First-principles data

Task: estimate the r2SCAN result for interstitial Ar in alpha-Al2O3 (R-3c) (remark: may be far off, from a poor partition).
Answer: Bader charge on Ar for defect charge state q = +3 -0.10 e, Bader charge on Ar for defect charge state q = 0 -0.20 e and Bader charge on Ar for defect charge state q = -2 -0.24 e

Q: What does r2SCAN give for interstitial Ar in zinc-blende GaAs (F-43m)?
A: The Bader charge on Ar for defect charge state q = 0 is -0.17 e.

Q: What does r2SCAN give for Ar at an interstitial site in GaN?
A: The Bader charge on Ar for defect charge state q = +2 is -0.07 e, the Bader charge on Ar for defect charge state q = +1 is -0.05 e and the Bader charge on Ar for defect charge state q = 0 is -0.09 e.

Task: estimate the r²SCAN+rVV10 result for interstitial Ar in 2H-WS2 (P63/mmc).
Answer: Bader charge on Ar for defect charge state q = 0 -0.01 e